Calculations on Pb<sub>2</sub>RuTaO<sub>6</sub> (lead ruthenium tantalum oxide) (space group P4/mmm, tetragonal) (-2% (110) biaxial strain) with OFR2 yield a magnetization M of 0.1 Bohr magnetons per atom.
Calculations on L12 Ni<sub>3</sub>Al (-1% (001) biaxial strain) with AM05 yield a magnetization M of 0.2 Bohr magnetons per atom. Measurements on unstrained Ni3Al (L12, Pm-3m) find a saturation moment per atom of 0.0575 μB.